Relaxed structures from a DFT study of an ordered monolayer of the alcohol C10H5F17O (R-OH → RO* + ½ H2, R = 1H,1H,2H,2H-perfluorodecyl) on bare Cu(111)

They can include metastable forms, forms that only their symmetry keeps from distorting, and reference structures, such as a clean host or a free molecule. Many lattices were held, and may come from another functional. Learned potentials proposed many of the starting structures, and made any amorphous part.

A slab (20 C, 40 Cu, 34 F, 8 H and 2 O atoms), relaxed in rev-vdW-DF2 with the first 20 atoms held:
104
Lattice="10.07 4.3604 0 -2.5175 4.3604 0 0 0 42" pbc="T T F"
Cu 0 1.453 1
Cu 2.518 1.453 1
Cu -1.259 3.634 1
Cu 1.259 3.634 1
Cu 3.776 3.634 1
Cu 6.294 3.634 1
Cu 2.518 5.814 1
Cu 5.035 5.814 1
Cu 7.553 5.814 1
Cu 6.294 7.994 1
Cu 1.259 0.727 3.055
Cu 0 2.907 3.055
Cu 2.517 2.907 3.055
Cu 5.035 2.907 3.055
Cu 1.259 5.087 3.055
Cu 3.776 5.087 3.055
Cu 6.294 5.087 3.055
Cu 8.811 5.087 3.055
Cu 5.035 7.267 3.055
Cu 7.553 7.267 3.055
Cu -1.251 2.192 5.122
Cu 1.248 2.186 5.131
Cu 3.781 2.191 5.1
Cu -0.008 4.359 5.13
Cu 2.511 4.362 5.13
Cu 7.553 4.357 5.132
Cu 3.786 6.551 5.132
Cu 6.28 6.556 5.139
Cu 5.05 4.379 5.174
Cu 10.063 4.366 5.221
Cu 2.556 1.487 7.146
Cu 7.558 5.827 7.123
Cu 3.782 3.633 7.208
Cu 1.336 3.686 7.213
Cu 6.246 3.66 7.242
Cu 2.509 5.828 7.172
Cu 0.016 1.429 7.271
Cu -1.283 3.667 7.265
Cu 5.024 5.766 7.274
Cu 6.321 8.022 7.293
O 0.084 2.973 8.603
O 4.971 7.265 8.646
H 5.303 2.379 10.004
C 0.307 3.139 10.007
C 4.864 7.383 10.069
H 1.339 2.83 10.25
H 7.237 4.088 10.323
H 0.198 4.208 10.264
H 3.926 5.473 10.548
H 8.346 6.903 10.451
H 5.808 7.043 10.53
H -0.525 1.223 10.593
C 3.693 6.548 10.606
C -0.701 2.295 10.781
C 5.922 2.573 12.044
F 5.439 3.875 12.08
F 3.645 1.93 12.256
C -0.59 2.567 12.267
F -0.883 3.895 12.518
F 2.663 4.717 12.53
F 7.254 6.219 12.627
F 0.701 2.345 12.692
C 2.364 6.029 12.79
F 4.575 6.924 12.771
F 8.886 4.733 12.885
C 8.525 6.034 13.116
C 2.345 6.233 14.349
F 4.747 3.213 14.595
F 2.519 1.575 14.686
C 8.511 6.303 14.658
F 3.54 5.789 14.832
F 8.155 7.608 14.85
F 1.317 4.154 14.872
F 6.262 5.598 15.044
F -0.296 1.748 15.135
C 1.208 5.49 15.134
F 7.882 4.088 15.263
C 7.537 5.39 15.483
C 1.268 5.709 16.694
F 3.556 2.673 16.941
C 7.567 5.654 17.031
F 1.494 0.777 17.053
F 2.512 5.378 17.142
F 0.496 3.541 17.336
F 7.399 6.988 17.262
F 6.357 3.608 17.359
C 0.229 4.869 17.519
F 8.782 5.271 17.518
F 5.257 5.516 17.614
C 6.449 4.887 17.824
C 0.252 5.158 19.061
F 2.406 2.094 19.28
C 6.718 4.822 19.366
F -1.99 4.426 19.53
F 1.513 4.955 19.542
F 7.702 3.908 19.603
F 4.942 3.265 19.749
F -0.372 2.964 19.831
F 7.132 6.045 19.809
C -0.707 4.269 19.918
C 5.479 4.41 20.223
F 4.535 5.374 20.222
F -0.597 4.657 21.211
F 5.883 4.206 21.498

A slab (20 C, 40 Cu, 34 F, 8 H and 2 O atoms), relaxed in rev-vdW-DF2 with the first 20 atoms held:
104
Lattice="10.07 4.3604 0 -2.5175 4.3604 0 0 0 42" pbc="T T F"
Cu 0 1.453 1
Cu 2.518 1.453 1
Cu -1.259 3.634 1
Cu 1.259 3.634 1
Cu 3.776 3.634 1
Cu 6.294 3.634 1
Cu 2.518 5.814 1
Cu 5.035 5.814 1
Cu 7.553 5.814 1
Cu 6.294 7.994 1
Cu 1.259 0.727 3.055
Cu 0 2.907 3.055
Cu 2.517 2.907 3.055
Cu 5.035 2.907 3.055
Cu 1.259 5.087 3.055
Cu 3.776 5.087 3.055
Cu 6.294 5.087 3.055
Cu 8.811 5.087 3.055
Cu 5.035 7.267 3.055
Cu 7.553 7.267 3.055
Cu -1.248 2.187 5.119
Cu 1.256 2.196 5.138
Cu 3.768 2.188 5.129
Cu 0.01 4.377 5.145
Cu 2.512 4.362 5.135
Cu 5.055 4.357 5.143
Cu 7.546 4.362 5.147
Cu 3.775 6.556 5.124
Cu 6.291 6.564 5.124
Cu 10.048 4.377 5.164
Cu 5.032 5.797 7.141
Cu 7.55 5.86 7.147
Cu -0.039 1.459 7.248
Cu 2.561 1.478 7.216
Cu -1.27 3.643 7.153
Cu 3.797 3.663 7.186
Cu 2.528 5.832 7.194
Cu 6.274 3.639 7.316
Cu 1.272 3.718 7.267
Cu 6.314 8.006 7.308
O 1.268 2.195 8.613
O 7.562 3.666 8.85
H 5.146 6 9.429
C 5.117 7.027 9.872
C 1.433 1.977 10.018
H -0.735 1.799 10.126
H 1.82 0.953 10.161
H 5.494 2.787 10.216
H 2.184 2.684 10.405
H 6.055 7.16 10.437
C 0.099 2.142 10.763
C 6.429 2.787 10.804
H -0.083 3.191 11.043
F 3.527 4.812 11.105
H 6.481 3.734 11.362
F -2.464 4.3 11.626
C 3.853 5.987 11.779
C 0.126 1.277 12.004
F 4.088 1.86 12.316
F 7.866 5.804 12.336
F 5.089 5.774 12.355
F 1.326 1.443 12.658
C 2.805 6.198 12.918
C 9.052 5.908 13.022
F -0.873 2.833 13.465
F 5.568 3.067 13.465
F 2.544 3.913 13.526
F 6.157 8.061 13.809
C 2.783 5.142 14.079
C 9.004 4.949 14.261
F 0.47 5.317 14.6
F 4.007 5.138 14.675
F 0.175 0.552 14.82
F 6.762 5.541 14.796
C 1.696 5.404 15.185
C 7.982 5.358 15.378
F 4.392 2.307 15.671
F 1.51 3.142 15.921
F 8.401 6.533 15.93
F 7.251 3.18 15.991
C 1.728 4.404 16.401
C 7.828 4.295 16.525
F -0.591 4.63 16.932
F 9.07 3.977 16.995
F 2.957 4.46 16.985
F 5.756 5.212 17.269
C 0.644 4.699 17.504
C 6.957 4.768 17.743
F 3.36 1.601 17.987
F 5.984 2.637 18.231
F 0.393 2.455 18.283
F 7.601 5.795 18.37
C 0.664 3.718 18.724
C 6.68 3.656 18.81
F 1.898 3.737 19.305
F 5.357 7.539 19.273
F -1.634 4.073 19.379
F 4.648 4.6 19.685
C -0.371 4.047 19.854
C 5.852 4.115 20.056
F -0.093 5.234 20.435
F 5.656 3.035 20.849
F -0.283 3.077 20.794
F 6.51 5.056 20.764

A slab (20 C, 40 Cu, 34 F, 8 H and 2 O atoms), relaxed in rev-vdW-DF2 with the first 20 atoms held:
104
Lattice="10.07 4.3604 0 -2.5175 4.3604 0 0 0 42" pbc="T T F"
Cu 0 1.453 1
Cu 2.518 1.453 1
Cu -1.259 3.634 1
Cu 1.259 3.634 1
Cu 3.776 3.634 1
Cu 6.294 3.634 1
Cu 2.518 5.814 1
Cu 5.035 5.814 1
Cu 7.553 5.814 1
Cu 6.294 7.994 1
Cu 1.259 0.727 3.055
Cu 0 2.907 3.055
Cu 2.517 2.907 3.055
Cu 5.035 2.907 3.055
Cu 1.259 5.087 3.055
Cu 3.776 5.087 3.055
Cu 6.294 5.087 3.055
Cu 8.811 5.087 3.055
Cu 5.035 7.267 3.055
Cu 7.553 7.267 3.055
Cu -1.248 2.186 5.118
Cu 1.258 2.183 5.14
Cu 3.765 2.187 5.13
Cu 0.006 4.377 5.145
Cu 2.513 4.361 5.121
Cu 7.543 4.355 5.141
Cu 3.781 6.55 5.126
Cu 6.281 6.554 5.137
Cu 5.047 4.376 5.175
Cu 10.051 4.377 5.166
Cu 7.569 5.835 7.147
Cu -1.266 3.636 7.161
Cu 3.779 3.642 7.188
Cu 1.27 3.68 7.216
Cu 2.509 5.813 7.168
Cu 2.566 1.447 7.257
Cu -0.035 1.462 7.281
Cu 6.242 3.654 7.254
Cu 5.028 5.765 7.25
Cu 6.341 8.024 7.271
O 1.302 2.233 8.643
O 5.017 7.257 8.619
C 5.06 7.281 10.049
C 1.336 2.478 10.055
H 5.468 2.431 10.243
H 1.215 3.561 10.237
H -0.748 1.916 10.251
H 7.491 3.968 10.389
H 4.043 5.38 10.363
H 6.036 6.888 10.385
H 2.319 2.172 10.452
C 3.92 6.442 10.639
H 0.407 0.615 10.669
C 0.216 1.698 10.743
C 0.118 2.089 12.204
C 3.914 6.576 12.15
F -0.243 3.425 12.307
F 1.618 6.016 12.346
F 6.201 3.537 12.488
F 7.917 5.849 12.45
F 3.111 4.391 12.591
F 5.152 6.234 12.648
F 1.348 1.954 12.806
F 9.459 4.284 12.793
C 2.843 5.704 12.882
C 9.15 5.603 13.003
C 2.787 5.896 14.441
C 9.075 5.874 14.546
F -1.319 2.829 14.717
F 4.978 2.838 14.688
F 0.518 5.222 14.726
F 6.785 5.281 14.891
F 4.034 5.644 14.933
F 2.094 3.678 14.985
F 0.236 1.282 15.085
F 8.315 3.678 15.074
C 1.768 4.983 15.214
C 8.042 4.99 15.333
C 1.761 5.226 16.772
C 8.08 5.201 16.89
F 3.979 2.177 17.009
F -0.523 4.632 17.129
F 6.766 3.216 17.172
F 3.01 4.956 17.249
F 7.997 6.536 17.157
F 1.004 3.03 17.34
F 9.266 4.727 17.368
F 5.759 5.175 17.435
C 0.734 4.349 17.574
C 6.912 4.482 17.658
C 0.762 4.587 19.125
C 7.151 4.383 19.203
F 2.943 1.523 19.383
F 5.621 7.835 19.443
F 5.443 2.752 19.583
F -1.498 3.907 19.582
F 2.016 4.342 19.602
F 7.54 5.602 19.677
F 0.079 2.384 19.804
C -0.218 3.693 19.952
C 5.907 3.938 20.034
F 4.918 4.853 19.973
F 6.282 3.795 21.326
F -0.087 4.019 21.259

A slab (10 C, 24 Cu, 17 F, 4 H and 1 O atoms), relaxed in rev-vdW-DF2 with the first 12 atoms held:
56
Lattice="5.035 4.3604 0 -2.5175 4.3604 0 0 0 42" pbc="T T F"
Cu 0 1.453 1
Cu -1.259 3.634 1
Cu 1.259 3.634 1
Cu 3.776 3.634 1
Cu 0 5.814 1
Cu 2.518 5.814 1
Cu 0 2.907 3.055
Cu 2.518 2.907 3.055
Cu -1.259 5.087 3.055
Cu 1.259 5.087 3.055
Cu 3.776 5.087 3.055
Cu 2.518 7.267 3.055
Cu -1.252 2.18 5.107
Cu 1.269 2.179 5.14
Cu 2.518 4.346 5.132
Cu 1.248 6.536 5.141
Cu 2.511 8.708 5.142
Cu 0.017 4.369 5.184
Cu -0.004 1.453 7.183
Cu -1.252 3.626 7.214
Cu 3.835 3.656 7.232
Cu 2.552 5.834 7.151
Cu 1.226 3.66 7.251
Cu 0.001 5.763 7.299
O 2.526 2.963 8.637
C 2.68 3.351 10.008
H 3.117 4.366 10.033
H 0.528 3.66 10.071
H 0.881 7.031 10.498
F 0.801 1.058 10.568
C 1.346 3.391 10.763
C 1 2.095 11.465
H 1.393 4.172 11.535
F 3.678 6.709 11.5
F -0.469 6.072 12.281
C -0.285 2.225 12.352
F 4.351 4.258 12.666
F -0.167 3.381 13.075
C -0.578 1.069 13.369
F 2.076 5.612 13.361
F 0.472 0.984 14.231
C 3.142 5.618 14.219
F 2.797 3.309 14.675
F 3.202 6.828 14.845
C 2.901 4.514 15.313
F 0.524 4.788 15.37
F 3.973 4.49 16.155
C 1.612 4.729 16.19
F 1.227 2.406 16.622
F 1.737 5.915 16.857
C 1.355 3.609 17.256
F -1.046 3.787 17.366
F 2.414 3.554 18.113
C 0.068 3.797 18.129
F 0.115 4.951 18.828
F 0.001 2.765 19.001

A slab (10 C, 24 Cu, 17 F, 4 H and 1 O atoms), relaxed in rev-vdW-DF2 with the first 12 atoms held:
56
Lattice="5.035 4.3604 0 -2.5175 4.3604 0 0 0 42" pbc="T T F"
Cu 0 1.453 1
Cu -1.259 3.634 1
Cu 1.259 3.634 1
Cu 3.776 3.634 1
Cu 0 5.814 1
Cu 2.518 5.814 1
Cu 0 2.907 3.055
Cu 2.518 2.907 3.055
Cu -1.259 5.087 3.055
Cu 1.259 5.087 3.055
Cu 3.776 5.087 3.055
Cu 2.518 7.267 3.055
Cu 0.003 0.014 5.141
Cu -1.246 2.164 5.124
Cu 0.014 4.35 5.138
Cu 1.266 6.538 5.116
Cu 1.262 2.174 5.153
Cu 2.504 4.338 5.157
Cu -1.269 3.635 7.144
Cu 3.802 3.626 7.2
Cu 0.055 5.807 7.182
Cu 2.529 5.811 7.197
Cu 0 1.422 7.287
Cu 1.302 3.657 7.308
O 0.724 2.485 8.817
H -0.961 3.526 9.515
C -0.091 2.945 9.9
H 4.196 5.276 10.033
H 0.503 3.628 10.53
F 2.126 6.632 10.625
C -0.588 1.746 10.716
H 0.193 1.392 11.408
C 3.194 6.45 11.493
F 2.679 4.169 11.836
F -1.679 3.284 12.172
C 2.801 5.351 12.528
F 0.432 5.59 12.462
C 1.48 5.578 13.343
F 3.845 5.242 13.403
F 1.046 3.283 13.793
F 1.56 6.792 13.959
C 1.189 4.483 14.436
F -1.17 4.847 14.473
F 2.254 4.413 15.282
C -0.096 4.746 15.306
F -0.523 2.432 15.734
F 0.073 5.928 15.969
C -0.4 3.633 16.375
F 2.257 8.241 16.354
F 0.648 3.572 17.248
C -1.71 3.865 17.202
F 2.891 5.917 17.743
F -1.628 5.067 17.845
C 3.022 7.143 18.293
F 1.855 7.472 18.893
F -1.041 2.746 19.229

A slab (10 C, 24 Cu, 17 F, 4 H and 1 O atoms), relaxed in rev-vdW-DF2 with the first 12 atoms held:
56
Lattice="5.035 4.3604 0 -2.5175 4.3604 0 0 0 42" pbc="T T F"
Cu 0 1.453 1
Cu -1.259 3.634 1
Cu 1.259 3.634 1
Cu 3.776 3.634 1
Cu 0 5.814 1
Cu 2.518 5.814 1
Cu 0 2.907 3.055
Cu 2.518 2.907 3.055
Cu -1.259 5.087 3.055
Cu 1.259 5.087 3.055
Cu 3.776 5.087 3.055
Cu 2.518 7.267 3.055
Cu -1.254 2.177 5.126
Cu 1.253 2.184 5.138
Cu 1.262 6.539 5.105
Cu 0 4.342 5.152
Cu 2.505 4.346 5.151
Cu -2.5 4.362 5.171
Cu 0 1.406 7.221
Cu 3.776 3.624 7.213
Cu 0.029 5.829 7.154
Cu 2.504 5.812 7.178
Cu -1.309 3.65 7.265
Cu 1.321 3.665 7.297
O -0.035 2.869 8.623
H 1.932 2.181 10.025
C -0.212 2.568 10.015
H -0.764 1.616 10.098
H -0.837 3.352 10.477
F 1.654 4.777 10.624
C 1.134 2.437 10.744
F 3.871 3.488 11.416
H 1.083 1.627 11.487
C 1.509 3.701 11.487
C 2.83 3.562 12.313
F 0.489 4.035 12.359
F 3.237 5.878 12.671
F 0.242 6.739 12.995
F -2.039 4.49 13.316
C 3.137 4.693 13.354
C 4.458 4.486 14.186
F 2.099 4.765 14.231
F -0.224 2.432 14.656
F 1.878 7.635 14.807
C -0.319 1.222 15.285
F -0.461 5.312 15.297
C 0.984 1.001 16.138
F 3.657 5.599 16.143
F 1.372 3.321 16.581
F -1.644 4.169 16.796
C 1.257 2.113 17.208
F 1.14 6.275 17.263
F 0.214 2.157 18.084
C 0.044 6.277 18.052
F 0.002 5.126 18.756
F 2.659 2.952 18.918

A slab (10 C, 28 Cu, 17 F, 4 H and 1 O atoms), relaxed in rev-vdW-DF2 with the first 14 atoms held:
60
Lattice="5.035 4.3604 0 -6.2938 2.1802 0 0 0 42" pbc="T T F"
Cu -2.518 1.453 1
Cu 0 1.453 1
Cu -3.776 3.634 1
Cu -1.259 3.634 1
Cu 1.259 3.634 1
Cu 3.776 3.634 1
Cu 0 5.814 1
Cu -1.259 0.727 3.055
Cu -5.035 2.907 3.055
Cu -2.518 2.907 3.055
Cu 0 2.907 3.055
Cu 2.517 2.907 3.055
Cu -1.259 5.087 3.055
Cu 1.259 5.087 3.055
Cu -1.254 2.15 5.116
Cu -3.767 2.168 5.146
Cu 0.03 4.324 5.149
Cu 1.273 2.156 5.151
Cu -2.516 4.342 5.15
Cu 2.525 4.32 5.16
Cu -1.264 6.499 5.155
Cu -2.494 1.428 7.201
Cu -0.003 1.41 7.199
Cu -3.763 3.531 7.243
Cu -1.226 3.579 7.18
Cu 0.02 5.773 7.22
Cu 1.22 3.631 7.299
Cu 3.855 3.622 7.296
O 2.536 2.83 8.624
H -2.103 3.508 9.654
C 2.501 2.624 10.045
H 1.613 2.015 10.281
H 2.396 3.602 10.544
C -2.508 4.092 10.502
H -1.736 4.81 10.818
F -0.936 1.714 11.124
F -3.641 2.118 11.194
C -2.781 3.118 11.625
C -1.488 2.426 12.167
F -0.609 3.416 12.519
F -3.407 3.761 12.675
F -6.102 2.231 12.924
F 2.522 4.804 12.991
C -1.677 1.454 13.383
C -0.349 0.808 13.928
F 0.519 1.806 14.256
F -2.263 2.148 14.399
F 0.108 5.069 14.739
F 3.619 3.256 14.876
C 4.49 4.256 15.196
C -0.479 5.787 15.743
F -4.668 2.426 16.129
F -1.081 0.656 16.195
F 1.266 3.463 16.594
F -1.491 3.788 16.589
C -0.686 4.823 16.963
C 0.629 4.194 17.536
F 1.467 5.146 17.997
F -1.284 5.507 17.981
F 0.295 3.377 18.56

A slab (10 C, 28 Cu, 17 F, 4 H and 1 O atoms), relaxed in rev-vdW-DF2 with the first 14 atoms held:
60
Lattice="5.035 4.3604 0 -6.2938 2.1802 0 0 0 42" pbc="T T F"
Cu -2.518 1.453 1
Cu 0 1.453 1
Cu -3.776 3.634 1
Cu -1.259 3.634 1
Cu 1.259 3.634 1
Cu 3.776 3.634 1
Cu 0 5.814 1
Cu -1.259 0.727 3.055
Cu -5.035 2.907 3.055
Cu -2.518 2.907 3.055
Cu 0 2.907 3.055
Cu 2.517 2.907 3.055
Cu -1.259 5.087 3.055
Cu 1.259 5.087 3.055
Cu -3.781 2.183 5.145
Cu -1.247 2.157 5.135
Cu -2.526 4.336 5.141
Cu 0.016 4.34 5.143
Cu 2.502 4.336 5.15
Cu -1.262 6.532 5.136
Cu 1.261 2.17 5.169
Cu -2.514 1.434 7.207
Cu -0.037 1.408 7.24
Cu -1.267 3.625 7.189
Cu 3.793 3.617 7.202
Cu -0.003 5.778 7.2
Cu -3.726 3.583 7.284
Cu 1.26 3.68 7.314
O 1.251 2.135 8.645
H -0.974 1.918 9.7
C 1.159 1.894 10.057
H -4.839 3.029 10.249
C -0.282 2.139 10.534
H 1.867 2.558 10.581
H -0.441 3.186 10.837
F -2.969 1.247 11.17
F 4.465 4.256 11.268
C -0.65 1.22 11.676
C -2.096 1.458 12.216
F -2.185 2.774 12.584
F 0.241 1.374 12.718
F 2.501 3.612 12.989
F 0.155 4.95 13.007
C 2.494 4.913 13.418
C 1.063 5.223 13.994
F -4.049 2.185 14.317
F -1.628 0.694 14.419
F -1.663 4.45 14.831
F 0.814 3.065 14.994
C 0.693 4.394 15.279
C -0.756 4.655 15.831
F -0.834 5.955 16.241
F 1.579 4.723 16.265
F -1.23 2.44 16.596
F -3.536 4.008 16.771
C -1.16 3.73 17.033
C -2.543 4.067 17.686
F -0.215 3.816 18.014
F -2.535 5.294 18.249
F -2.79 3.152 18.65

A slab (10 C, 28 Cu, 17 F, 4 H and 1 O atoms), relaxed in rev-vdW-DF2 with the first 14 atoms held:
60
Lattice="5.035 4.3604 0 -6.2938 2.1802 0 0 0 42" pbc="T T F"
Cu -2.518 1.453 1
Cu 0 1.453 1
Cu -3.776 3.634 1
Cu -1.259 3.634 1
Cu 1.259 3.634 1
Cu 3.776 3.634 1
Cu 0 5.814 1
Cu -1.259 0.727 3.055
Cu -5.035 2.907 3.055
Cu -2.518 2.907 3.055
Cu 0 2.907 3.055
Cu 2.517 2.907 3.055
Cu -1.259 5.087 3.055
Cu 1.259 5.087 3.055
Cu -3.767 2.164 5.148
Cu 1.274 2.151 5.15
Cu 2.516 4.359 5.148
Cu -1.261 6.523 5.118
Cu -1.268 2.17 5.159
Cu -2.519 4.331 5.153
Cu -0.016 4.331 5.153
Cu 0.009 1.414 7.202
Cu 1.259 3.606 7.214
Cu 3.781 3.626 7.189
Cu -0.021 5.788 7.189
Cu -2.524 1.361 7.271
Cu -3.833 3.645 7.269
Cu -1.197 3.638 7.297
O -2.544 2.867 8.628
H 2.756 2.553 9.957
C -2.707 2.743 10.048
H -3.558 2.066 10.238
F -0.733 4.809 10.313
H -1.801 2.277 10.467
C -3.009 4.102 10.695
F 4.132 4.067 11.236
C -1.816 4.908 11.174
H -3.69 3.979 11.553
F 1.073 4.546 12.529
F -1.098 3.136 12.584
C -1.315 4.491 12.589
F -5.015 2.127 12.734
C 0.001 5.172 13.107
F -2.323 4.762 13.478
F -2.851 1.967 14.439
C 0.146 5.105 14.67
F 2.316 4.181 15
F -0.267 3.878 15.099
C 1.61 5.335 15.181
F -0.661 6.063 15.213
F -0.972 1.562 16.42
C -3.347 1.382 16.694
F -3.692 2.699 16.805
C -1.924 1.175 17.32
F 0.795 4.992 17.404
F 3.28 4.213 17.602
F -1.581 3.303 18.387
C -1.675 1.98 18.637
F -0.512 1.565 19.188
F -2.679 1.765 19.517
